Computed values

amorphous indium zinc oxide with an atomic In:Zn ratio of 1:1, In atom (bonded to 5 O; 3.42 Å from the defect) at interstitial H (charge -1; as a hydroxyl; nearest metals Zn at 2.3 Å, Zn at 2.5 Å, In at 2.8 Å, Zn at 3.3 Å and In at 3.3 Å) / HSE06 on r2SCAN geometries (remark: such values missed their lab check, which had only other elements; a learned potential made the glass; it may ionize in a larger cell; metals trap two of the electrons, and in HSE06 such forms are almost never as stable as charge +1) / ¹¹⁵In nuclear quadrupole coupling constant (C_Q): 294 MHz
reaction (CH3)2NNH2* → N(CH3)2* + NH2* on Ru(0001) precovered with 1.3 dmbd per nm², 1.59 nm² cell, dmbd: 2,3-dimethylbutadiene / optB88-vdW//rev-vdW-DF2 (remark: the same calculation in rev-vdW-DF2 missed its lab check on clean surfaces' barriers; any barrier to entering the layer is left out) / transition-state level on the energy profile, with the gas-phase reactant as zero: -1.13 eV
gaseous WSF2, name: difluorosulfidotungsten / G0W0@ωB97X-D3(BJ)//ωB97X-D3(BJ) (remark: not checked against measurements) / ionization energy of occupied level 7, counted from the highest, degenerate levels grouped: 17.3 eV / ionization energy of occupied level 8, counted from the highest, degenerate levels grouped: 17.9 eV / ionization energy of occupied level 9, counted from the highest, degenerate levels grouped: 21.4 eV / ionization energy of occupied level 10, counted from the highest, degenerate levels grouped: 37.0 eV
wurtzite GaN in P63mc, In on Ga's site next to interstitial Ga, in its lowest form at each charge / DFT-HSE06 (remark: not checked against measurements) / relaxation volume at charge +3, Fermi level at the top of the valence band: 22.2 Å3 / Ω_rel for q = +3 with E_F at the conduction-band minimum: 40.5 Å3 / linear strain dependence of the formation energy under in-plane biaxial tension on (001), defect charge +3, Fermi level pinned at the valence band edge: -510 meV/% / minimum ∂E_form/∂ε over orientations, uniaxial tension along [100] with lateral relaxation, charge state +3, Fermi level at E_v: -188 meV/% / max. dE_f/dε over orientations (uniaxial stress ∥ [100], tensile ε > 0, q = +3, E_F = E_VBM): -166 meV/%
Al(CH₃)₃ adsorbate on the RhAl(110) slab with mixed Al–Rh termination and a pre-existing adlayer of 3.0 CH₂CHCH₂ units per nm², periodic surface cell of 1.01 square nanometres / rev-vdW-DF2 / sum of net atomic Bader charges over the adsorbate: 0.21 e / adsorption-induced work function shift Δφ: 0.20 eV / highest-frequency harmonic mode of the adsorbate: 3056 cm⁻¹
bixbyite indium oxide in Ia3̄, no. 206, Pd_In, charge 0, spin 1/2, on the In site with 6 O at a mean 2.18 Å, about Ci symmetry, nucleus: Pd with 6 O at 2.06 to 2.27 Å, part of the defect and with the most spin / DD-PBE0 on HSE06 geometries (remark: transition-metal guests' couplings missed their lab check; the orbital term is left out, and may be large) / axial term (A∥ − a)/2 of the hyperfine interaction with the palladium-105 nucleus: -36.3 MHz
platinum dialuminide in Fm3̄m, no. 225, vacancy-mediated vanadium diffusion, Al-site substitutional–vacancy pair, vacancy also on the Al site / RPBE on r2SCAN geometries (remark: not checked against measurements; activation energies built on it missed their lab check) / 3D migration barrier: 0.95 eV / highest transition-state energy among the impurity hops, referenced to the ground-state impurity–vacancy complex: 0.87 eV
α-cristobalite SiO₂(101) slab with 4.9 single Si–OH groups per square nanometer of surface, reaction O-AlEt2* + H2 → O-AlHEt* + C2H6 (co-reactant's ligand exchange; following O-H* + AlEt3 → O-AlEt2* + C2H6; the grafted Al is bonded to one O and one OH of the surface), computational cell spanning 1.63 nm^2 / HSE06-D3(BJ)//r2SCAN+rVV10 with a CCSD(T) cluster correction (remark: not checked against measurements) / E(pre-reaction complex) − E(surface) − E(gas-phase reactant): -0.08 eV / energy of reaction ΔE_r (reactants and products both separated): -0.27 eV / energy of the adsorbed products relative to the separated reactants, prior to desorption: 0.13 eV
wurtzite aluminum nitride in P6₃mc, no. 186, Mg_Al–Mg_Al complex, charge -1, spin 1/2, about Cs symmetry, nucleus: Al with 4 N at 1.85 to 1.90 Å, 2.95 Å from the atom with the most spin / DFT-HSE06 (remark: the isotropic part lacks core polarization) / ²⁷Al principal hyperfine constant A_ii (smallest in magnitude): 2.85 MHz / intermediate-magnitude principal value of the ²⁷Al hyperfine tensor: 2.97 MHz / largest-magnitude principal value of the ²⁷Al hyperfine tensor: 4.05 MHz
amorphous multicomponent oxide with In, Ga and Zn cations in a mole ratio of 10:1:1, Ga atom (with a share of the trapped electrons; neighbours O at 1.88, 1.89 and 1.89 Å; nearest metal In at 2.75 Å; 1.5 Å from the defect) at an O vacancy (charge 0; the missing O was bonded to 2 In and 1 Ga; nearest metals Ga at 1.5 Å, In at 1.6 Å, In at 2.3 Å, In at 3.2 Å and In at 3.5 Å) / DFT-r2SCAN (remark: such values missed their lab check; a learned potential made the glass) / C_Q (e²qQ/h) of ⁷¹Ga: -8.2 MHz / quadrupolar asymmetry parameter η_Q: 0.69
IGZO in P2/m, no. 10, Zn_Ga–Sn_Ga complex, Ga and Zn ordered in rows, charge +1, spin 1/2, about C1 symmetry, nucleus: O with 1 Ga at 1.94 Å and 2 Zn at 2.06 to 2.11 Å, with the most spin / r2SCAN on HSE06 geometries / ¹⁷O quadrupolar coupling constant C_Q: -6.69 MHz / net unpaired spin inside the atomic Voronoi polyhedron: 0.546 electrons
bare RuAl(110), ordered monolayer of the sulfonic acid C18H38O3S (R-SO3H → RSO3* + ½ H2, R = octadecyl), 3.99 molecules per nm², 1 per cell / r2SCAN+rVV10 on rev-vdW-DF2 geometries (remark: not checked against measurements; r2SCAN+rVV10's magnetism here may be an artefact) / per-molecule reaction energy ΔE_r (from the uncoated surface and gaseous reactant, ΔE_r < 0 favorable): -3.22 eV / work function of the bare surface: 4.81 eV
the reaction Hf(NH2)CpCl* → Hf(HCl)Cp(NH)* on Hf/N-terminated HfN(100) / optB88-vdW//rev-vdW-DF2 (remark: this method puts whole depositions too far uphill) / energy of reaction with all species adsorbed separately: 3.18 eV
amorphous indium gallium oxide with an atomic In:Ga ratio of 1:1, O atom (bonded to 3 In; 2.95 Å from the defect) at an O vacancy holding two H (charge +2; as one H on metal and a hydroxyl; the missing O was bonded to 2 In and 2 Ga; nearest metals Ga at 2.0 Å, In at 2.3 Å, Ga at 2.3 Å, In at 3.0 Å and In at 3.3 Å) / HSE06 on r2SCAN geometries (remark: such values missed their lab check; a learned potential made the glass) / ¹⁷O quadrupolar coupling constant C_Q: 4.27 MHz
La5Cu4As4O4Cl2 in I4/mmm, r2SCAN structure / LAK / ballistic-limit conductance per cross-sectional area, current crossing the (001) plane: 0.00035 ×10¹⁵ S/m² / ballistic-limit conductance per cross-sectional area, current crossing the (100) plane: 0.170 ×10¹⁵ S/m² / ballistic-limit conductance per cross-sectional area, current crossing the (110) plane: 0.149 ×10¹⁵ S/m² / ballistic-limit conductance per cross-sectional area, current crossing the (101) plane: 0.169 ×10¹⁵ S/m² / ballistic-limit conductance per cross-sectional area, current crossing the (111) plane: 0.148 ×10¹⁵ S/m²
Ir(111)-(2×2) with 0.25 ML of O in fcc sites, surface Ir atom (bonded to 9 Ir, and to Mo of the adsorbate; 1.3 Å below the adsorbate-free surface's top heavy atom) beside reacted MoCl5 (split into Cl4Mo (on Ir and O) and Cl (on Ir)), surface coverage 0.98 nm⁻² / PBEsol ΔSCF on r2SCAN+rVV10 geometries (remark: its lab check passed, but had no case like this; other products may be lower) / Ir 4f7/2 binding energy (referenced to the Fermi level, calibrated to one measured line): 60.63 eV / Ir 4f7/2 chemical shift referenced to the substrate's own Ir 4f7/2 line: -0.18 eV
P vacancy near the interface between HfO₂ and In-terminated InP(001), d = 8.0 Å from interface 1 on the InP side, upper InP (001) face with cation termination contacting HfO₂, 4×In coordination / DFT-r2SCAN (remark: one site in one model; a metastable level in HSE06; the same calculation in HSE06 missed its lab check) / 0/-1 trap level above the InP valence band edge: 0.67 eV
gaseous Mo(CO)5(thf)⁻, doublet, in loosely held pieces, anion of: pentacarbonyl(tetrahydrofuran)molybdenum / ωB97X-D3(BJ) / Mo Hirshfeld charge: 0.15 e / unpaired spin population on molybdenum from Hirshfeld analysis: 0.28
interstitial C at the Σ5 (210)[001] symmetric tilt grain boundary in fcc Cu, one C atom per 0.14 nm² of boundary, pulled along its normal at 0 K with the lateral lattice held, 30-site bicrystal 3.6 Å across at its narrowest with boundaries 12 Å apart / DFT-r2SCAN (remark: not checked against measurements; too small to tell from the scatter between runs) / change in ideal tensile strength relative to the clean grain boundary: 6.0 %
planar-constrained hexagonal h-GaN with 16.7% of the cations replaced by Cr, zero stress, one Ga₄₀Cr₈N₄₈ special quasirandom structure (SQS) / DFT (LDA) (remark: not checked against measurements) / a-axis lattice parameter: 3.315 Å / c lattice parameter: 4.495 Å
MoO2Br2 adsorbed on Si-terminated tetragonal MoSi2(112) precovered with 5.6 I per nm², 1.24 nm² cell / optB88-vdW//rev-vdW-DF2 (remark: the same calculation in rev-vdW-DF2 missed its lab check on clean surfaces; the surface itself rearranges; the layer rearranges into a higher form than its reference, and a lower one may exist; the search may have missed a lower arrangement of the layer) / E_ad (negative = bound): -2.48 eV
gas-phase dissociation AsMe2(NEt2)⁺ → AsMe2 + NEt2⁺ (rearranged) / ωB97M-V//ωB97X-D3(BJ) (remark: not checked against measurements) / E_diss at 0 K: 0.28 eV
(112̄0) surface of α-AlF₃, reaction Al* + 3 F* + HCOOH(g) → Al vacancy + AlF2(HCOO)(g) + HF(g) at a top Al atom (originally bonded to 5 F), in-plane supercell area: 1.39 nm2 / RPBE//r2SCAN+rVV10 (remark: r2SCAN+rVV10 missed its lab check on which materials etch) / net reaction energy per atom removed: 2.06 eV
dissociation of adsorbed SiH₂Cl₂ into SiHCl₂* and H* on Si-terminated NbSi₂(101̄2) bearing 3.9 N(CH₃)₂ per nm², periodic surface cell of 1.53 square nanometres / r2SCAN+rVV10//rev-vdW-DF2 (remark: the same calculation in rev-vdW-DF2 missed its lab check on clean surfaces' barriers; an adsorbed state may be short-lived; it may split as it lands; the surface itself rearranges; the layer rearranges into a higher form than its reference, and a lower one may exist; getting through the layer probably has a higher barrier) / activation barrier relative to the adsorbed reactant: 0.13 eV